* crocoite (PbCrO4): DFT-PBEsol shortest distance between two atoms 1.642 Å
* IrCu5 (space group C2/m, No. 12): DFT-PBEsol shortest distance between two atoms 2.498 Å
* Mg2Be4P3N (space group Cm, No. 8): DFT-PBEsol shortest distance between two atoms 1.746 Å
* Li3GaAl2O6 (space group C2/m, No. 12): DFT-PBEsol shortest distance between two atoms 1.913 Å
* Mn2CoNiP2 (space group P21/m, No. 11): DFT-PBEsol shortest distance between two atoms 2.140 Å
* PdNiGe2 (space group P21/m): DFT-PBE shortest distance between two atoms 2.359 Å
* Fe5Ni2 (space group C2/m, No. 12): DFT-PBEsol shortest distance between two atoms 2.414 Å
* YInB2N4 (space group Cm, No. 8): DFT-PBE shortest distance between two atoms 1.431 Å
* m-HfO2: DFT-PBEsol shortest distance between two atoms 2.033 Å
* Cu2NiSn (space group P21/m): DFT-PBEsol shortest distance between two atoms 2.534 Å
* InAlO3 (space group C2/m): DFT-PBEsol shortest distance between two atoms 1.758 Å
* Ti2GeSi3 (space group C2): DFT-PBEsol shortest distance between two atoms 2.535 Å